A surface N atom (bonded to H and Si, and to Si of the adsorbate; donating an H bond to N; level with the adsorbate-free surface's top heavy atom) beside the adsorbed product of the step N-H* + Si2Cl6 → N-Si(SiCl3)Cl2* + HCl (SiCl3 = trichlorosilyl) on β-Si3N4(0001) with 6.0 NH2 and 6.0 NH per nm² (coverage 0.67 per nm²) was studied in r2SCAN on r2SCAN+rVV10 geometries (remark: the product may have lower forms), where its Bader charge of N (ground state) equals -2.04 e and its Bader charge of N (with the core hole, counting its charge) equals -1.60 e.

Within DFT (r2SCAN), the N interstitial complexed with the H interstitial in monoclinic HfO2 [#14] (charge 0, atom: N with 1 H at 1.02 Å, 1 O at 1.49 Å and 4 Hf at 2.20 to 2.94 Å, part of the defect) is found to have a Bader charge of N (ground state) of -0.87 e.